{"formula": "zinc-blende-type Zn0.67Mg0.33O alloyed with In, with cation-site fractions of 8.33% In and 4.17% compensating vacancies", "case": "stress-free, one quasi-random Zn26Mg16In4O48 cell", "xc": "DFT (PBEsol)", "remark": "not checked against measurements", "relative energy (wurtzite phase = 0) [meV per formula unit]": 41.9}